First-principles data

- MnSc2SnO6 in No. 146: r2SCAN+U and HSE06 longitudinal piezoelectric e constant maximised over direction 0.11 C/m², highest longitudinal piezoelectric charge constant d 1.0 pC/N, largest shear piezoelectric strain coefficient 2.7 pC/N, absolute value of the hydrostatic piezoelectric charge coefficient 0.9 pC/N, maximum longitudinal piezoelectric voltage coefficient 7.6 mV m/N, max. coupling kt² 0.0 %